{"compound": "non-defective Si-O bond near the SiO₂-on-4H-SiC interface (polar faces)", "system": "1.7 Å into the amorphous SiO2 from interface 1, the Si face, (0001), of 4H-SiC against SiO2, total charge 0, reaction: among the atoms of Si-O + HF, a step that breaks F-H and forms Si-F and O-H", "method": "hybrid DFT (HSE06)", "remark": "one path at one site in one model; not checked against measurements", "energy change of the reaction (products minus reactants) [eV]": 0.91}